First-principles data

r2SCAN meta-GGA gives PbHg4S3Se2 in C2/m a formation energy of -0.22 eV/atom.